First-principles data

compound, system, theory, remark, result
4H-SiC, "B-Mg pair (B_C–Mg_Si), in its lowest form at each charge", hybrid DFT (HSE06), not checked against measurements, "relaxation volume (charge -1, Fermi level at the valence band top) 11.5 Å³; relaxation volume (charge -1, Fermi level at the conduction band bottom) 11.1 Å³; slope of the formation energy with tensile biaxial strain in the (001) plane (charge -1, Fermi level at the valence band top) -220 meV/%; slope of the formation energy with tensile strain under uniaxial stress along [100] (charge -1, Fermi level at the valence band top, minimum over orientations) -162 meV/%; slope of the formation energy with tensile strain under uniaxial stress along [100] (charge -1, Fermi level at the valence band top, maximum over orientations) -50 meV/%"
"SiH3(NMe2) adsorbed on GaAs(110), with one OH on each top Ga and one H on each top As", "coverage 0.74 per nm², intact", r²SCAN+rVV10, "the surface is metastable, as it has a lower form; a bond of the surface opens", net Bader charge on the adsorbate 0.22 e; vacuum level shift on adsorption -0.49 eV
diffusion of the interstitial O in bulk θ-CuAl2, -, rev-vdW-DF2, the same calculation in r2SCAN missed its lab check, migration barrier 1.08 eV
S* on Ni/Si-terminated NiSi(010), "axes b < a < c, 1.7 S atoms/nm², most stable site", BEEF-vdW on rescaled rev-vdW-DF2 geometries, the same calculation in rev-vdW-DF2 missed its lab check on pure metals, "adsorption energy (S taken from gaseous H2S minus H2, negative if exothermic) -1.77 eV"